Computed values

| Formula | Space group | Case | Method | Surface energy σ [J m-2] |
|---|---|---|---|---|
| Lu5Zr2TiN8 | C2/m | (100) surface | r²SCAN | 1.41 |